the reaction Ir(cod)(Cp)* → Ir(cyclo[CCHCHCHCH])(cod)* + H* on Ir(111) precovered with 7.4 O per nm², 1.61 nm² cell, cod: 1,5-cyclooctadiene by harmonic transition-state theory on r²SCAN+rVV10//rev-vdW-DF2 (remark: the same calculation in rev-vdW-DF2 missed its lab check on clean surfaces' barriers; the barrier may be too high, as the path starts above the reactants' lowest state; may be too fast, as any rise to the separated fragments isn't counted) → log10 of the forward rate constant in s⁻¹ (200 °C) 6.2, log10 of the forward rate constant in s⁻¹ (300 °C) 7.4, log10 of the forward rate constant in s⁻¹ (400 °C) 8.3
reaction Ru(CH2CHCHCH2)(PhEt)* → Ru(CH2CHCHCH2)* + PhEt* on Ru(0001) precovered with 1.3 PhEt per nm², 1.59 nm² cell, PhEt: ethylbenzene by harmonic transition-state theory on optB88-vdW//rev-vdW-DF2 (remark: the same calculation in rev-vdW-DF2 missed its lab check on clean surfaces' barriers; an adsorbate's ring lies on the surface, and has nearly left its metal; an earlier saddle may be higher; may be too fast, as any rise to the separated fragments isn't counted) → log10 of the forward rate constant in s⁻¹ (200 °C) 12.3, log10 of the forward rate constant in s⁻¹ (300 °C) 12.4, log10 of the forward rate constant in s⁻¹ (400 °C) 12.5